Calculated properties

At the PBEsol level, TiCu2F8 [P-3m1] shows a density of states within about 0.4 eV of the Fermi energy of 0.791 states/eV per atom, an electron spin polarization in an energy window around EF of -19.65 % and a largest atomic spin magnetic moment of 0.189 μB. At the LDA level, MnPt2Sn4 [R-3m] shows a density of states within about 0.4 eV of the Fermi energy of 0.455 states/eV per atom, an electron spin polarization in an energy window around EF of -20.55 % and a largest atomic spin magnetic moment of 3.390 μB. At the HSE06 level, a neutral O interstitial in IrRh8 [I4/mmm] (27-atom cell) shows a density of states within about 0.4 eV of the Fermi energy of 0.879 states/eV per atom. At the HSE06 level, a neutral Ge vacancy in Zr3Ti3Ge2Si [P31m] (simulation box of 27 atoms) shows a density of states within about 0.4 eV of the Fermi energy of 0.454 states/eV per atom. According to PBEsol, a neutral Co vacancy in CoPt2Ni [Pmm2] (32-atom cell) has a density of states within about 0.4 eV of the Fermi energy of 1.295 states/eV per atom, an electron spin polarization in an energy window around EF of -42.51 %, a M_tot per cell of 24.64 μB and a largest atomic spin magnetic moment of 1.965 μB. According to r²SCAN+SOC, a neutral Pd vacancy (site 1 of 4) in TaPd9Zn2 [P4/mmm] (simulation box of 48 atoms) has a density of states within about 0.4 eV of the Fermi energy of 0.670 states/eV per atom. According to MVS, a Ni-for-Pd substitution in Rh2PdAl3 [P4/mmm] (sublattice concentration 1/4) has a density of states within about 0.4 eV of the Fermi energy of 0.361 states/eV per atom. At the PBEsol level, a neutral Ta vacancy in TiTaNbIr [F-43m] (simulation box of 32 atoms) shows a density of states within about 0.4 eV of the Fermi energy of 0.833 states/eV per atom. According to r²SCAN+rVV10, a neutral Re vacancy (4-fold site) in Mo2Re2S5Te3 [Pm] (simulation box of 48 atoms) has a density of states within about 0.4 eV of the Fermi energy of 0.337 states/eV per atom. At the r²SCAN+rVV10 level, neutral Cr on the Ti site (site 4 of 4) in Ti4Cr2C3N3 [P3m1] (simulation box of 48 atoms) shows a density of states within about 0.4 eV of the Fermi energy of 0.273 states/eV per atom, an electron spin polarization in an energy window around EF of 7.44 %, a M_tot per cell of 21.68 μB and a largest atomic spin magnetic moment of 2.447 μB. At the r²SCAN+rVV10 level, ZrFe5Ga7 [C2] shows a density of states within about 0.4 eV of the Fermi energy of 0.445 states/eV per atom, an electron spin polarization in an energy window around EF of -20.44 % and a largest atomic spin magnetic moment of 2.717 μB. At the r²SCAN+rVV10 level, a Li-for-Co substitution (next to 3 B) in τ-Co23B6 (sublattice concentration 1/23) shows a density of states within about 0.4 eV of the Fermi energy of 0.857 states/eV per atom, an electron spin polarization in an energy window around EF of -60.38 %, a M_tot per cell of 33.33 μB and a largest atomic spin magnetic moment of 2.248 μB. At the HSE06 level, a neutral Mg vacancy in MgY2AlN [P4/mmm] (30-atom cell) shows a density of states within about 0.4 eV of the Fermi energy of 0.279 states/eV per atom. At the r2SCAN level, CaAgGe2 [Pnma] shows a density of states within about 0.4 eV of the Fermi energy of 0.240 states/eV per atom. According to HISS, IrCuIn4 [Fmmm] has a density of states within about 0.4 eV of the Fermi energy of 0.387 states/eV per atom. According to revTPSS, Fr3As [P63/mmc] (remark: doubtful: the average over energy may be far from the value at the Fermi level itself, and can even change the other way) has a density of states within about 0.4 eV of the Fermi energy of 0.758 states/eV per atom. According to TASK, a Li-for-Cu substitution (4-fold site) in Sr2AgCu3As4 [C222] (sublattice concentration 1/9) has a density of states within about 0.4 eV of the Fermi energy of 0.317 states/eV per atom. According to HSE06, Co substituting for Mo in A15 Mo3Al [Pm-3n] (4.17% Co) has a density of states within about 0.4 eV of the Fermi energy of 0.426 states/eV per atom. According to HSE12, a neutral H interstitial defect in Pd4GeSe8 [R-3m] (simulation box of 26 atoms) has a density of states within about 0.4 eV of the Fermi energy of 0.274 states/eV per atom. According to TPSS, neutral Hf on the Ta site in HfZrTa4 [F-43m] (simulation box of 24 atoms) has a density of states within about 0.4 eV of the Fermi energy of 1.808 states/eV per atom. According to GFN1-xTB (tight binding), an As-for-Si substitution (next to 1 C) in Si3C [P-3m1] (dopant: As, 4.17%) has a density of states within about 0.4 eV of the Fermi energy of 0.242 states/eV per atom. According to HSEsol, Ge substituting for As in Sc4AsS4 [I4/m] (1 in 4) has a density of states within about 0.4 eV of the Fermi energy of 0.226 states/eV per atom. At the LDA level, VCr2Pt8 [Immm] shows a density of states within about 0.4 eV of the Fermi energy of 0.898 states/eV per atom, an electron spin polarization in an energy window around EF of 28.48 % and a largest atomic spin magnetic moment of 2.557 μB. According to HSE06, a neutral Si interstitial in Hf2RuSi2 [P4/mbm] (30-atom cell) has a density of states within about 0.4 eV of the Fermi energy of 0.256 states/eV per atom.